formula  system  functional  remark  core-level Zn 2p3/2 binding energy (from the vacuum level of the adsorbate-free surface, calibrated to one measured line) [eV]
bare wurtzite ZnO(10-10)  surface Zn atom (bonded to 3 O, and to O of the adsorbate; level with the adsorbate-free surface's top heavy atom) beside the adsorbed product of the step MeOH → OMe* + H* (MeOH dissociates at a bond to H), coverage 0.75 per nm²  r2SCAN ΔSCF on r2SCAN+rVV10 geometries  its calibration, in a metal, may not carry over; the product may have lower forms  1026.70